Calculated properties

PBEsol run on MgAu, (110) surface slab, about 9 Å thick, with Zn for the outermost Mg finished: density of electronic states g(E) within roughly 0.2 eV on either side of the Fermi level = 0.357 states/eV per atom
revPBE+D3(BJ) run on SrCu2Ga [R-3m], (11-20) surface, 4.2 Å film finished: density of electronic states g(E) within roughly 0.2 eV on either side of the Fermi level = 0.842 states/eV per atom